## amorphous InGaZnO4 of low density (5.24 g/cm³), Ga atom (bonded to 4 O; 3.97 Å from the defect) at an O vacancy holding two H (charge +2; as one H on metal and a hydroxyl; the missing O was bonded to 2 In and 2 Zn; nearest metals In at 2.0 Å, In at 2.2 Å, Zn at 2.2 Å, Zn at 2.3 Å and Ga at 3.4 Å)
HSE06 on r2SCAN geometries results
remark: such values missed their lab check; a learned potential made the glass
⁷¹Ga quadrupolar coupling constant C_Q: 21.3 MHz

## ZnS (space group F-43m), interstitial H at the intrinsic stacking fault on (111), charge +1
HSE06 on r2SCAN geometries results
remark: not checked against measurements; the reference site may not be converged
minimum segregation energy over sites in the planar fault, for the side of the polar fault on which the defect has the lower energy, negative if bound to the fault: -0.079 eV

## bare (100) face of MgO, surface Mg atom (bonded to 5 O, and to Cl of the adsorbate; 0.1 Å above the adsorbate-free surface's top heavy atom; one of 3 alike) beside intact adsorbed Si2Cl6, coverage = 0.71/nm2
HSE06 ΔSCF on r2SCAN+rVV10 geometries results
remark: its lab check passed, but had no case like this; a bond of the surface opens
XPS chemical shift of Mg 2p3/2 from the substrate component: 0.80 eV

## electron-attachment-induced dissociation of gaseous ZnBr into Br⁻ and a neutral zinc atom
CCSD(T)//ωB97X-D3(BJ) results
remark: not checked against measurements
thermochemical reaction threshold ΔE(0 K): -1.65 eV

## van der Waals stack of 7 WS2 sheets in the order AbA, BcB, CaC, AbA, BcB, CaC, AbA, stacking sequence read from the bottom up, capital letters denote anions
r2SCAN+rVV10 results
fixed lattice constant (a = a_monolayer): 3.173 Å
ΔV (top vacuum − bottom vacuum): -328.3 mV
out-of-plane 2D polarization (positive upward): -2.907 pC/m

## Li–Pt pair (neutral atoms, isolated), lowest-energy state found, zero impact parameter, as a function of c.m. collision energy
scalar-relativistic Hartree-Fock results
remark: not checked against measurements; lacks spin-orbit coupling, which matters here
r_min(E = 1 eV): 1.668 Å
r_min(E = 3 eV): 1.531 Å
r_min(E = 10 eV): 1.238 Å
r_min(E = 30 eV): 0.993 Å
r_min(E = 100 eV): 0.745 Å

## wurtzite GaN with Ge on 18.8% of the cation sites and compensating vacancies on 6.25% of the cation sites, stress-free, one quasi-random Ga36Ge9N48 cell
LDA results
remark: the same calculation in r2SCAN+rVV10 missed its lab check
ε∞ perpendicular to c: 5.66
electronic dielectric constant along [0001]: 5.81

## Si(100)-(2×1) with two H atoms per dimer, one at each end, Ga atom (in C2H6Ga; bonded to 2 C, and to Si of the surface) of reacted GaMe3 (split into C2H6Ga (on Si) and CH3 (on Si)), coverage = 0.85/nm2
HSE06 ΔSCF on r2SCAN+rVV10 geometries results
remark: its lab check passed, but had no case like this; its calibration, in a metal, may not carry over; other products may be lower
Ga 2p3/2 core ionization energy (relative to the vacuum level of the surface with no adsorbate, calibrated using one experimental peak): 1121.98 eV